HSE06 on r2SCAN geometries predicts that a Ga atom (bonded to 4 O at 1.82 to 1.93 Å) in a-InGaZnO4 obtained at a quenching rate of 3 K ps⁻¹ (quenched structure 2, no defects) (remark: such values missed their lab check; a learned potential made the glass) has a quadrupole interaction constant C_Q of the ⁷¹Ga nucleus of 16.3 MHz.